an intermediate in the gas-phase ligand metathesis Rh(CH₂CHCH₂)₃ + AlI₃ → Rh(CH₂CHCH₂)₂I + Al(CH₂CHCH₂)I₂ (spin singlet, original and newly formed bonds coexisting) was studied in ωB97X-D3(BJ), where its Rh-C distance (bond that the reaction breaks) equals 2.35 Å, its Rh-C Mayer bond order (bond that the reaction breaks) equals 0.73, its Al-I distance (bond that the reaction breaks) equals 2.59 Å, its Al-I Mayer bond order (bond that the reaction breaks) equals 0.72, its Rh-I distance (bond that the reaction forms) equals 2.68 Å and its Rh-I Mayer bond order (bond that the reaction forms) equals 0.61.
Within rev-vdW-DF2, the surface step Rh(CH₂CHCH₂)₃* + H* → Rh(CH₂CHCH₂)₂* + CH₃CHCH₂* on the (111) face of rhodium (remark: this method puts whole depositions too far uphill) is found to have a reaction energy (each species adsorbed separately) of -2.12 eV.